Calculated properties

rigid-ion Morse (force field) run on MgSiO3 [R32], -1.2% [1-100] uniaxial strain finished: elastic strain energy = 1.014 meV per atom, stress along the uniaxial loading direction (positive for tension) = -3.002 GPa
rigid-ion Morse (force field) run on cubic BaTiO3 [Pm-3m], under biaxial strain of +0.75% in the (110) plane finished: elastic strain energy = 1.536 meV per atom, ⟨σ_∥⟩ (tension positive) = 2.530 GPa
AM05 run on ordered Hf0.5Zr0.5O2 [Pc], +1% [010] uniaxial strain finished: elastic strain energy = 1.043 meV per atom, stress along the uniaxial loading direction (positive for tension) = 3.247 GPa
SevenNet-0 (machine-learned potential) run on rock-salt SrTe [Fm-3m], +1.5% biaxial strain in the (001) plane finished: elastic strain energy = 3.236 meV per atom, ⟨σ_∥⟩ (tension positive) = 0.875 GPa
PBE run on Mg2Hg3Zn3S8 [P3m1], under biaxial strain of -1% in the (0001) plane finished: elastic strain energy = 1.528 meV per atom, ⟨σ_∥⟩ (tension positive) = -0.978 GPa
MEAM (force field) run on TiN, -0.5% [110] uniaxial strain finished: elastic strain energy = 0.370 meV per atom, stress along the uniaxial loading direction (positive for tension) = -2.491 GPa
MACE-MPA-0 (machine-learned potential) run on Pt2PdNiSi4 [Pm], under biaxial strain of -1% in the (100) plane finished: elastic strain energy = 2.239 meV per atom, ⟨σ_∥⟩ (tension positive) = -2.508 GPa
EDIP (force field) run on 27R-SiC, +2% [1-100] uniaxial strain finished: elastic strain energy = 4.835 meV per atom, stress along the uniaxial loading direction (positive for tension) = 7.436 GPa
PBE run on AlN, under biaxial strain of +1.5% in the (0001) plane finished: elastic strain energy = 6.349 meV per atom, ⟨σ_∥⟩ (tension positive) = 6.332 GPa
PBEsol run on ordered Ge0.5Si0.5O2 [C2], -3% biaxial (001) strain at constant perpendicular cell length finished: elastic strain energy = 6.056 meV per atom, ⟨σ_∥⟩ (tension positive) = -2.191 GPa
PET-MAD-S 1.6 (machine-learned potential) run on Nb5N6 [P6_3/mcm], -1.5% biaxial (10-10) strain at constant perpendicular cell length finished: elastic strain energy = 9.632 meV per atom, ⟨σ_∥⟩ (tension positive) = -9.623 GPa
SevenNet-0 (machine-learned potential) run on MoO2, 2D form, biaxially strained in plane by +4% finished: elastic strain energy = 16.70 meV per atom, mean normal membrane stress (tension positive) = 2.918 N/m